Simulation summary

r2SCAN+rVV10 run on (101) surface of α-cristobalite SiO2 with 4.9 Q³ silanols/nm², band of the symmetric C-H stretch of CH3 bonded to O (2 modes per cell) at the reacting site after the step O-Hf(OMe)3* + H2O → O-Hf(OH)(OMe)2* + MeOH (earlier: Hf(OMe)4 monomer binds at O-H and loses OMe as MeOH), slab model with a cell area of 1.6 nm² (remark: not checked against measurements; the product may have lower forms) finished: infrared band strength per cell for out-of-plane polarisation = 59 km/mol